Calculated properties

monoclinic Cu2ZnIn2S5 (#8) by r2SCAN → elastic constant C11 123 GPa, elastic constant C12 39.7 GPa, elastic constant C13 58.2 GPa, elastic constant C22 124 GPa, elastic constant C23 60.2 GPa, elastic constant C33 102 GPa
monoclinic Ru6SiP3 (#11) by r2SCAN → zz component of the Si electric-field-gradient tensor in its principal axis system -4.47 ×10²¹ V/m², η of the EFG at Si 0.56
orthorhombic Sc6Ni5Ir (#65) by r2SCAN → total DOS at the Fermi energy calculated with SOC 0.64 per eV per atom, cohesive energy per atom with spin-orbit coupling (SOC) 5.02 eV atom⁻¹
tetragonal TaNiIrPt (#119) by r2SCAN → ε″ (interband, 3 eV) 25, ε″ (interband, 5 eV) 11
tetragonal La2NiCu3Si4 (#115) by r2SCAN → ⟨ε2^inter⟩ (800–2500 nm) 17
monoclinic Pb3Bi2O8 (#12) by r2SCAN → bismuth 6p occupation number per atom 1.3, barycentre of the filled part of the Bi 6p band referenced to the valence band edge Ev -3.55 eV, oxygen 2p occupation number per atom 4.9, barycentre of the filled part of the O 2p band referenced to the valence band edge Ev -2.50 eV
tetragonal Cs3PtH5 (#127) by r2SCAN → pressure derivative of the band gap -147 meV/GPa, calculated ∂Eg/∂(ln V) 2.09 eV, calculated rate of change of the minimum vertical gap with the natural logarithm of volume 1.29 eV, bulk modulus −V(∂P/∂V) 14.2 GPa
SrCaTiNbO6 (F-43m) by r2SCAN+U → Ti–O nearest-neighbor distance 1.96 Å, Nb–O nearest-neighbor distance 1.99 Å, Ca–O nearest-neighbor distance 2.79 Å, Sr–O nearest-neighbor distance 2.79 Å
monoclinic LaNi2 (#12) by r2SCAN → shortest Ni–Ni bond length 2.35 Å, La–Ni nearest-neighbor distance 2.86 Å
Ta2RhSe6 (C2/m) by r2SCAN+rVV10 → mean Bader atomic volume of rhodium 15.1 Å3, mean Bader atomic volume of tantalum 13.2 Å3, mean Bader atomic volume of selenium 26.6 Å3
orthorhombic In2CrS4 (#74) by r2SCAN → volume 21.8 Å³ per atom
orthorhombic RhPt6Ge (#69) by r2SCAN → calculated energy gap including spin-orbit interaction 0.00 eV
EuNb6Cl18 (R-3) by r2SCAN+rVV10 → volume magnetization μ0M 0.007 T, degree of spin polarisation at the Fermi energy 39 %
trigonal Hf2CoCuSn2 (#156) by HSE06 → calculated band-gap energy 0.00 eV
rhombohedral KLi6RhO6 (#166) by r2SCAN → volume magnetization μ0M 0.17 T, degree of spin polarisation at the Fermi energy -100 %
orthorhombic LiTl2HgCl5 (#36) by r2SCAN+rVV10 → calculated minimum direct energy gap 2.15 eV, calculated energy gap including spin-orbit interaction 2.13 eV
tetragonal V5Si4 (#92) by r2SCAN → ⟨q_Bader⟩(V) 0.88 e, ⟨q_Bader⟩(Si) -1.10 e
cubic Rb3NbSe4 (#217) by r2SCAN+rVV10 → volume 34.9 Å³ per atom
triclinic Fe10OF19 (#1) by HSE06 → calculated band-gap energy 1.84 eV
BaTi5O11 (P21/c) by HSE06 → calculated minimum direct energy gap 4.29 eV, calculated energy gap including spin-orbit interaction 4.28 eV
hexagonal LaIrGa (#194) by r2SCAN → CIELAB lightness L* 77, CIELAB a* -3, b* (CIELAB color) -1, C* value in CIELAB color space 3
rhombohedral SrY3Al8 (#160) by r2SCAN → CIELAB lightness L* 83, CIELAB a* -3, b* (CIELAB color) 5, C* value in CIELAB color space 6
triclinic Fe4Ge (#2) by r2SCAN → elastic constant C44 69.1 GPa, elastic constant C55 84.7 GPa, elastic constant C66 105 GPa, elastic constant C14 -0.8 GPa, elastic constant C15 47.4 GPa, elastic constant C16 15.1 GPa
rhombohedral ThTiPt4Al2 (#166) by r2SCAN → ħω_p 2.31 eV, vF,rms 3.25 ×10⁵ m/s, figure of merit ρ0λ 32.8 ×10⁻¹⁶ Ω m², lowest Drude plasma frequency 1.53 eV, largest principal value of ωp 2.61 eV, product of resistivity and electron mean free path along the most favourable axis 25.8 ×10⁻¹⁶ Ω m²
monoclinic Na2PdS8O26 (#14) by r2SCAN → energy above the hull (EAH) 0.0 meV per atom, crystal binding energy relative to isolated atoms 4.12 eV atom⁻¹, ρ 2.63 g/cc
monoclinic C14H19BO4 (#4) by r2SCAN+rVV10 → me* along b 2.2 m_0
triclinic C16H13BrFN3O2S (#2) by r2SCAN + SOC → VB spin splitting 0.00 meV, valence-band spin-splitting coefficient α 0.00 eV Å, conduction band spin-splitting energy 0.00 meV, SOC-induced spin-splitting parameter α (conduction band) 0.00 eV Å
IrSb3 (Im-3) by r2SCAN → average electron effective mass 0.16 m_0; vs expt.: electron mass 1.51 m_e
orthorhombic Pd2RhTe2 (#72) by r2SCAN → R(450 nm) 52 %, R(550 nm) 59 %, R(633 nm) 57 %, R(650 nm) 57 %
cubic Ba2NbMoO6 (#225) by r2SCAN+U shifted to the HSE06 gap → direct contribution to the absorption coefficient at 589 nm 0.12 per μm, photovoltaic efficiency limit of a 0.5 μm film from direct optical transitions 6.6 %
YCmCl6 (C2) by r2SCAN+rVV10 → hole effective mass at 11° from the c* axis 1.3 m_0, hole mass along the b-axis 4.3 m_0, mh* (11° from a) 5.1 m_0
cubic ZrNi2Zn (#225) by r2SCAN → ε″ (interband, 3 eV) 14, ε″ (interband, 5 eV) 8.9